DFT results

Compound	Space group	Theory	net spin moment [μ_B/atom]
Ca₂Co₃NiB₄	C222	r²SCAN	0.0